the first transition state in the aqueous cleavage of the Si-N bond of Si(NH2)3-N(SiH3)2 (a cluster model of silicon nitride) by HF with HCl (3 further explicit waters, etchant at 1 mol/L, its parts already together, associative path; at this point: Si-O forms) was studied in ωB97M-V/SMD//B3LYP-D4, where its Si-N Wiberg bond order (bond to the leaving group) equals 0.83, its intrinsic atomic orbital charge on the central Si equals 1.75 e, its intrinsic atomic orbital charge on the leaving N equals -1.32 e and its Si-O Wiberg bond order (forming bond) equals 0.10.
breakdown of Co(PF3)2 already adsorbed on Al/Co-terminated CoAl(110) into Co(PF3)* and PF3* was studied in r²SCAN+rVV10//rev-vdW-DF2 (remark: the same calculation in rev-vdW-DF2 missed its lab check; the energy of spin polarization is rev-vdW-DF2's; may be too high, as its change with spin is borrowed; an earlier saddle may be higher; the saddle is mainly another motion than the bond's breaking; the slab's lower magnetic state isn't used), where its activation barrier from the adsorbed reactant equals 0.17 eV.
Cr(NH3)(H2O)5³⁺ (aq) (quartet state, octahedral geometry) was studied in B3LYP-D4/C-PCM with 12 explicit outer waters, where its mean bond length from Cr to ammonia equals 2.066 Å, its mean bond length from Cr to water equals 2.003 Å, its number of hydrogen bonds donated to the outer waters equals 11 and its number of hydrogen bonds accepted from the outer waters equals 0.00.
Within binary-encounter-Bethe (BEB) theory on Hartree-Fock orbitals with an ωB97M-V threshold, gaseous VOBr (name: bromooxovanadium) (remark: not checked against measurements; Hartree-Fock's electronic state may differ from DFT's) is found to have a total electron-impact ionization cross section at 10 eV of 0.0481 Å², a total electron-impact ionization cross section at 12 eV of 0.476 Å², a total electron-impact ionization cross section at 15 eV of 1.75 Å², a total electron-impact ionization cross section at 20 eV of 3.83 Å², a total electron-impact ionization cross section at 30 eV of 6.33 Å² and a total electron-impact ionization cross section at 50 eV of 8.23 Å².
A Mn dopant on a Mo site (Mn_Mo) in tetragonal MoSi2 (I4/mmm, tetragonal) was studied in PBEsol + defect scattering theory (remark: not checked against measurements; only the initial slope, as a whole at.% may add far less; it's magnetic in only some functionals), where its residual resistivity in the dilute limit (averaged over directions) equals 35.0 μΩ cm per at.%.
Mg in place of one Si atom in the top plane of the Si-terminated CoSi2(111) surface was studied in rev-vdW-DF2, where its height of Mg above the clean surface's top atoms equals 0.56 Å, its displacement of Mg from the lattice site equals 0.56 Å, its distance from Mg to the nearest Co equals 2.57 Å, its distance from Mg to the nearest Si equals 2.96 Å, its Bader charge of Mg equals 1.27 e and its largest displacement of a host atom equals 0.05 Å.
The reaction O-H* + MoO2Cl2 → O-MoO2Cl* + HCl at a full inhibitor layer of butylphosphonic acid (bound by BuPO3H2 + OH* → PC4H10O3* + H2O; 3.4 per nm²) on a-SiO2 (4.1 OH/nm²) (surface cell area 1.45 nm², p = 10 Pa) was studied in transition-state theory on optB88-vdW//r²SCAN+rVV10 (remark: not checked against measurements; an unconfirmed saddle; one patch of a glass that a learned potential made; the separated products may be too high; the slab has a lower form; with estimated vibrations), where its log10 of the net rate per site in s⁻¹, ignoring competing reactions (250 °C) equals -12.0, its log10 of the net rate per site in s⁻¹, ignoring competing reactions (400 °C) equals -9.4 and its log10 of the net rate per site in s⁻¹, ignoring competing reactions (550 °C) equals -7.7.
aqueous Si–N bond hydrolysis in the silicon nitride model cluster Si(NH2)2(OH)-NHSiH3 with assistance from H2PO4⁻ (microsolvated by 3 extra waters, 1 mol/L etchant, associative route) was studied in PBE0-D3(BJ)/SMD//B3LYP-D4 (remark: this method missed its lab check), where its Gibbs energy of the third intermediate relative to the separated reactants (adduct, 25 °C) equals -16.1 kJ/mol, its Gibbs energy of the fourth intermediate relative to the separated reactants (adduct, 25 °C) equals -36.7 kJ/mol, its Gibbs energy of the fifth transition state relative to the separated reactants (Si-O breaks, 25 °C) equals 7.5 kJ/mol, its Gibbs energy of the fifth intermediate relative to the separated reactants (adduct, 25 °C) equals -35.8 kJ/mol, its Gibbs energy of the sixth transition state relative to the separated reactants (H transfer, 25 °C) equals -13.2 kJ/mol and its Gibbs energy of the sixth intermediate relative to the separated reactants (adduct, 25 °C) equals -11.5 kJ/mol.
The La–H complex (La_Zr–H_i) in monoclinic ZrO2 (C1-symmetric defect with net charge -2) was studied in r²SCAN, where its mean distance from H to 2 Zr neighbours (for the defect's H, 72-site cell, one k-point) equals 2.100 Å and its net spin moment equals 0 μB.
the gas-phase dissociation SiMe2(NH2) → SiMe2 + NH2 was studied in CCSD(T)//ωB97X-D3(BJ) (remark: not checked against measurements), where its bond dissociation energy at 0 K equals 3.40 eV.
Within PBE0-D3(BJ) on r²SCAN+rVV10 geometries, the reaction Si-H + HBr → Si-Br + H2 of one molecule with one Si-H bond in a-SiCN:H (39 at.% H, Si36N22C28H54) (mean value for 3 representative bonds) (remark: barely checked against measurements; the glass is a bond-switching model; probably about 0.2 eV too low, to judge by coupled cluster on molecules) is found to have a transition-state energy (relative to the free gas and the empty glass) of 0.88 eV and an activation barrier (from the molecule's lowest state beside the bond) of 1.39 eV.
Within ωB97X-D3(BJ), gaseous Ta(OEt)⁺ (quartet, cation of: ethoxotantalum) (remark: a ground state's spin is unsure) is found to have a Ta-O distance of 1.764 Å.
An O atom (bonded to 1 In, 1 Ga and 1 Zn; 3.52 Å from the defect) at an O vacancy holding two H (charge 0; as two H on metals; the missing O was bonded to 2 In, 1 Ga and 1 Zn; nearest metals Zn at 2.0 Å, Ga at 2.4 Å, In at 2.5 Å, In at 2.5 Å and Ga at 3.3 Å) in amorphous InGaZnO4 of low density (4.75 g/cm³) was studied in r²SCAN (remark: such values missed their lab check; a learned potential made the glass), where its quadrupole coupling C_Q of ¹⁷O equals 4.51 MHz and its field-gradient asymmetry η equals 0.58.
wurtzite AlN with silicon substituted on 6.25% of cation sites and a compensating cation-vacancy concentration of 2.08% of cation sites ((0001) thin film under -3% biaxial strain, one quasirandom Al44Si3N48 supercell) was studied in LDA (remark: the same calculation in r2SCAN+rVV10 missed its lab check), where its optical permittivity perpendicular to c equals 4.42 and its optical permittivity along c equals 4.71.
Within ωB97M-V/SMD//B3LYP-D4 with no outer waters, the dication [Cr(C2H3O2)(H2O)5]²⁺ in water (octahedral, quartet, ligand bound by 1 carboxyl O; ligand, in any protonation state: acetate) is found to have a Wiberg bond order from Cr to the ligand's carboxyl O of 0.50, a lowest Wiberg bond order from Cr to water of 0.30 and a highest Wiberg bond order from Cr to water of 0.40.
the CO adsorbate on Mo(111) was studied in optB88-vdW//rev-vdW-DF2 (remark: the same calculation in rev-vdW-DF2 missed its lab check on binding energies), where its harmonic free energy of adsorption at 10 Pa (200 °C) equals -0.75 eV, its harmonic free energy of adsorption at 10 Pa (300 °C) equals -0.51 eV and its harmonic free energy of adsorption at 10 Pa (400 °C) equals -0.27 eV.